DFT results

ordered PbGe0.5Sn0.5 in P3m1, no. 156 was studied in PET-OMAD-S (machine-learned potential), where its lowest q = 0 optical phonon frequency ν_opt (minus sign if imaginary) equals 17.10 cm^-1. Within HSE, O3W in Pbcn, no. 60 (uniaxial [100] strain of -0.5%) is found to have a lowest q = 0 optical phonon frequency ν_opt (minus sign if imaginary) of 41.73 cm^-1.